Computed values

Crystal & System & Theory & Hirshfeld charge on the Cu atom [e] & Hirshfeld charge on each hexafluoroacetylacetonato ligand [e] & Hirshfeld spin population on the Cu atom & Hirshfeld spin population on each hexafluoroacetylacetonato ligand \\
\hline
gaseous Cu(hfac)2 & name: bis(hexafluoroacetylacetonato)copper & ωB97X-D3(BJ) & 0.69 & -0.35 & 0.71 & 0.14 \\